DFT results

As₂Ga₄InSb₃ (R3m, #160), uniaxial ε_[0001] = +1.5%, ε_⊥ = 0 by PET-OMat-S (machine-learned potential) (remark: without LO-TO splitting) -> highest Γ-point phonon frequency 233 cm^-1
Cu₂GeMgSe₄ (I4̄2m, #121) by r2SCAN (remark: without LO-TO splitting) -> highest Γ-point phonon frequency 290 cm^-1
Cu₂MgY (Fm3̄m, #225) by r2SCAN (remark: without LO-TO splitting) -> highest Γ-point phonon frequency 237 cm^-1
AlP (P42/mnm), on the lattice of AlAs by sX-LDA (remark: without LO-TO splitting) -> highest Γ-point phonon frequency 423 cm^-1
AsGaNa (C2/m, #12) by BEEF-vdW (remark: without LO-TO splitting) -> highest Γ-point phonon frequency 242 cm^-1
Cu2AlBSe4 (I-4), -3% uniaxial strain along [001] by r2SCAN (remark: without LO-TO splitting) -> highest Γ-point phonon frequency 543 cm^-1
ordered Hf₂In₀.₅Al₀.₅ (P6̄m2, #187) by PET-OMat-S (machine-learned potential) (remark: without LO-TO splitting) -> highest Γ-point phonon frequency 267 cm^-1
AlAsGeSe (P3m1, #156) by r²SCAN+D3(BJ) (remark: without LO-TO splitting) -> highest Γ-point phonon frequency 421 cm^-1
cubic Laves phase Cr₂Ti, -1.5% equibiaxial strain in (001) by HSE06 (remark: without LO-TO splitting) -> highest Γ-point phonon frequency 421 cm^-1
C₂TaVW₂ (Cm, #8) by PBEsol (remark: without LO-TO splitting) -> highest Γ-point phonon frequency 759 cm^-1
CaCu₄Pt (P6̄m2, #187) by PBEsol (remark: without LO-TO splitting) -> highest Γ-point phonon frequency 269 cm^-1
GeSiC (P3m1) by r2SCAN (remark: without LO-TO splitting) -> highest Γ-point phonon frequency 743 cm^-1
AuPS2 (Pm), +2% biaxial strain in the (100) plane by HSE06+D3 (remark: without LO-TO splitting) -> highest Γ-point phonon frequency 600 cm^-1
AlIn₂Sb₃ (P3m1, #156) by PBEsol (remark: without LO-TO splitting) -> highest Γ-point phonon frequency 311 cm^-1
Pt7Ni2 (P-31m), +2.4% biaxial strain in the (11-20) plane, other dimensions held by r2SCAN (remark: without LO-TO splitting) -> highest Γ-point phonon frequency 176 cm^-1
Al₂Mg₂S₂Se₃ (P3̄m1, #164), uniaxial strain ε = -1.5% along [11̄00] by rVV10 (remark: without LO-TO splitting) -> highest Γ-point phonon frequency 547 cm^-1